Computed values

Formula; Space group; lab value; Theory; Result
NbGe₂O₆; P-31m, no. 162; -; TPSS; volume per atom 10.6 Å^3/atom
Sb₂Te₃; R-3m, no. 166; Sb2Te3 (tetradymite, R-3m): density 6.44 g/cm³; r2SCAN+D3(BJ); "a-axis length 4.300 Å; c 58.95 Å; volumetric mass density 6.612 g/cm^3; average nearest-neighbour interatomic distance 3.037 Å; minimum first-shell distance around Sb 3.011 Å; longest Sb–neighbour distance in the first coordination sphere 3.153 Å"